Calculated properties

When MgCaLi4Si2 (R3m) (under biaxial strain of -1% in the (0001) plane) is calculated with PET-OMat-S (machine-learned potential), the volume is 18.8 Å³ per atom.
We ran rigid-ion Morse (force field) on SnTiSr2O6 (Fm-3m) (under biaxial strain of -1% in the (001) plane) and found that its energy relative to the unstrained cell is 2.331 meV/atom and its mean in-plane stress, positive in tension is -2.993 GPa.
When GeSi6C6Sn (R3m) (+1% uniaxial strain along [11-20]) is calculated with GFN1-xTB (tight binding), the density of states within about 0.4 eV of the Fermi level is 0.082 states/eV per atom.
When InGaAl2O6 (R3) is calculated with HSE06@PBE, the theoretical band gap is 4.64 eV.